Computed values

Calculations on Cs2MoOBr5 (I4mm) (ε_biax = -1.5% in the (001) plane) with CHGNet 0.3.0 (machine-learned potential) (remark: without LO-TO splitting) yield a highest phonon wavenumber at q = 0 (without LO–TO splitting) of 802 1/cm.